First-principles data

rev-vdW-DF2 run on NiSi(111) slab with one W atom substituted at the Si site 2.5 Å below its Ni/Si-terminated surface, unit cell with b < a < c (remark: this method missed its lab check on pure metals; a whole plane shifted sideways, so it may depend on the slab's size) finished: E_f(W_Si) with respect to solid W and Si = 2.56 eV, solute segregation energy (zero at the corresponding site 4.9 Å deep, negative where this site is more stable) = -0.42 eV